Calculated properties

With HSE06 hybrid DFT, we obtain for an O vacancy with added Cl near the interface of amorphous HfO2 on amorphous SiO2 (5.5 Å into the amorphous HfO2 from interface 1) (remark: one site in one model; the glass itself may hold the carrier; includes a wider rearrangement of the stack; this method missed its lab check) an E(+3/+1) − EV, with EV of amorphous HfO₂ of 0.82 eV. With HISS, we obtain for interstitial-type O defect near the boundary of non-crystalline HfO₂ on non-crystalline Al₂O₃ (charge-dependent bonding (0: 2 Al + 1 O, -2: 3 Al), 4.9 Å within a-Al₂O₃ from interface 1) (remark: one site in one model; the defect moves or rebonds away from this site; not converged with the cell's size; its depth differs with its charge; the same calculation in HSE06 missed its lab check) an E(0/-2) − EV, with EV of amorphous HfO₂ of 2.63 eV.